Task: estimate the r2SCAN+rVV10 result for the etch step *Pt + *OH + HCl(g) → *Pt-Cl + H2O(g) (HCl turning OH into H2O; once the site has reacted with 1 HCl) on Pt(111), with a quarter layer of O in fcc hollows (2×2) (1.07 nm² cell) (remark: its electronic state is in doubt).
Answer: product-state length of the new Pt-Cl bond 2.28 angstrom